Calculated properties

crystal  case  functional  remark  result
amorphous SiO2 film surface with an areal OH density of 4.1/nm²  reaction O-H* + HfCp(NMe2)3 → O-Hf(C5H5)(NMe2)2* + HNMe2 (HfCp(NMe2)3 = (cyclopentadienyl)tris(dimethylamido)hafnium) at a full inhibitor layer of butanoic acid (bound by nPrCOOH + OH* → C4H7O2* + H2O; 3.4 per nm²), 1.45 nm² cell, gas at 10 Pa  transition-state theory on rev-vdW-DF2//r2SCAN+rVV10  not checked against measurements; from a constrained structure, not a true saddle; one patch of a glass that a learned potential made; the slab has a lower form; with estimated vibrations  E_a(from adsorbed state, 250 °C) in the Arrhenius rate law 1.41 eV; log10 of the rate constant from the adsorbed state in s⁻¹ at 250 °C -3.3; log10 of the reactive uptake coefficient at 250 °C -16.0
clean ruthenium (0001) surface  reaction Ru(EtCp)2 → C14H17Ru* + H* (by C-H scission; Ru(EtCp)2 = bis(ethylcyclopentadienyl)ruthenium) at a full inhibitor layer of trimethylamine (bound by NMe3 → C3H8N* + ½ H2; 3.2 per nm²), less one molecule per cell,, 1.57 nm² cell, gas at 10 Pa  transition-state theory on r2SCAN+rVV10  not checked against measurements; with estimated vibrations  E_a(from adsorbed state, 250 °C) in the Arrhenius rate law 0.03 eV; log10(A / s⁻¹) for the reaction from the adsorbed state at 250 °C 12.8; log10 of the rate constant from the adsorbed state in s⁻¹ at 250 °C 12.5; log k_b (base 10, backward reaction, s⁻¹) at 250 °C 7.6; log10 of the reactive uptake coefficient at 250 °C 0.0
clean tungsten (110) surface  reaction Mo(C6H6)2 → C12H11Mo* + H* (by C-H scission) at a full inhibitor layer of acetylacetone (enol) (bound by Hacac → C5H7O2* + ½ H2; 2.7 per nm²), less one molecule per cell,, 1.48 nm² cell, gas at 10 Pa  transition-state theory on rev-vdW-DF2//r2SCAN+rVV10  not checked against measurements; a spectator ligand has slipped on or left its metal; other bonds change too; with estimated vibrations  E_a(from adsorbed state, 250 °C) in the Arrhenius rate law 0.33 eV; log10 of the rate constant from the adsorbed state in s⁻¹ at 250 °C 9.9; log k_b (base 10, backward reaction, s⁻¹) at 250 °C 4.8
bare Cu(111)  reaction [C2F3O2]* + HfCl4 → Cl* + [C2F3O2]HfCl3* at a full inhibitor layer of CF3COOH (bound by CF3COOH → C2O2F3* + ½ H2; 6.1 per nm²), 1.48 nm² cell, gas at 10 Pa  transition-state theory on rev-vdW-DF2//r2SCAN+rVV10  not checked against measurements; from a constrained structure, not a true saddle; the top may be a constrained point on the way into the layer; with estimated vibrations  E_a(from adsorbed state, 250 °C) in the Arrhenius rate law 1.89 eV; log10 of the rate constant from the adsorbed state in s⁻¹ at 250 °C -5.1; log10 of the reactive uptake coefficient at 250 °C -19.9
amorphous Al2O3 film surface with an areal OH density of 7.2/nm²  reaction Mo(CO)6 → Mo(CO)5* + CO at a full inhibitor layer of 1,3-dimethylimidazol-2-ylidene (bound by IMe → IMe*; 0.9 per nm²), 1.11 nm² cell, gas at 10 Pa  transition-state theory on HSE06-D3(BJ)//r2SCAN+rVV10  not checked against measurements; one patch of a glass that a learned potential made; the slab has a lower form; with estimated vibrations  E_a(from adsorbed state, 250 °C) in the Arrhenius rate law 1.13 eV; log10 of the rate constant from the adsorbed state in s⁻¹ at 250 °C 1.7; log k_b (base 10, backward reaction, s⁻¹) at 250 °C 6.2; log10 of the reactive uptake coefficient at 250 °C -6.8
a-Si3N4 with an areal density of 4.3 per nm² for NH2 and 4.3 per nm² for NH  reaction N-H* + Hf(OtBu)4 → N-Hf(OtBu)3* + tBuOH (Hf(OtBu)4 = tetrakis(tert-butoxo)hafnium) at a full inhibitor layer of butanal (bound by butanal → C4H8O*; 0.9 per nm²), 1.16 nm² cell, gas at 10 Pa  transition-state theory on ωB97M-V//r2SCAN+rVV10  not checked against measurements; an unconfirmed saddle; crowded by its periodic images; its edge-sharing tetrahedra may be unusually reactive; one patch of a glass that a learned potential made; the slab has a lower form; with estimated vibrations  E_a(from adsorbed state, 250 °C) in the Arrhenius rate law 0.53 eV; log10 of the rate constant from the adsorbed state in s⁻¹ at 250 °C 4.8
pristine NiAl(110)  reaction [C6H6N]* + HfCl4 → Cl* + [C6H6N]HfCl3 at a full inhibitor layer of aniline (bound by aniline → C6H6N* + ½ H2; 4.3 per nm²), 0.92 nm² cell, gas at 10 Pa  transition-state theory on optB88-vdW//r2SCAN+rVV10  not checked against measurements; a lower path may exist; from a constrained structure, not a true saddle; with estimated vibrations  E_a(from adsorbed state, 250 °C) in the Arrhenius rate law 2.05 eV; log10 of the rate constant from the adsorbed state in s⁻¹ at 250 °C -7.2; log10 of the reactive uptake coefficient at 250 °C -20.0
amorphous HfO2 film surface with an areal OH density of 6.7/nm²  reaction O-H* + HfCp2Cl2 → O-Hf(C5H5)2Cl* + HCl (HfCp2Cl2 = dichlorobis(cyclopentadienyl)hafnium) at a full inhibitor layer of (dimethylamino)trimethylsilane (bound by SiMe3(NMe2) + H* → SiC3H9* + C2H7N; 2.5 per nm²), 1.19 nm² cell, gas at 10 Pa  transition-state theory on rev-vdW-DF2//r2SCAN+rVV10  not checked against measurements; one patch of a glass that a learned potential made; with estimated vibrations  E_a(from adsorbed state, 250 °C) in the Arrhenius rate law 1.86 eV; log10 of the rate constant from the adsorbed state in s⁻¹ at 250 °C -4.5; log10 of the reactive uptake coefficient at 250 °C -19.5